Computed values

According to r²SCAN, ScAgMo2O8 [I-4m2] (at 7.5 GPa) (remark: doubtful) has a mean electronic relative permittivity of 4.780 and a long-wavelength refractive index (mean over directions) of 2.186.
According to r²SCAN, Ge3Pb6C [No. 160] has a density of 7.833 g/cm³, a mean distance to the nearest neighbour of 2.583 Å, a lattice constant a of 4.385 Å, a lattice constant c of 56.25 Å and a mean distance from the Pb site to its first shell of neighbours of 2.787 Å.
At the HSE06+D3(BJ) level, V2Se [No. 129] (in the Ta2Se lattice) (remark: without LO-TO splitting) shows a highest zone-center phonon of 319 cm⁻¹.
According to r2SCAN+rVV10, LiInS2 [R-3m] has an electron effective mass of 0.46 electron masses.